Calculated properties

According to HSE06 ΔSCF on r2SCAN+rVV10 geometries, a surface O atom (bonded to H and Si, and to Mg of the adsorbate; 0.2 Å above the adsorbate-free surface's top heavy atom) beside intact adsorbed MgCp2 on α-cristobalite SiO2(101) with 4.9 single silanols per nm² (coverage 0.61 per nm²) (remark: its lab check passed, but had no case like this; partly dissociated, with a bond stretched by over 18%) has an O 1s BE (vs. E_vac of the adsorbate-free surface, one-point calibration to experiment) of 538.82 eV and an O 1s binding energy shift relative to the substrate peak of 0.87 eV.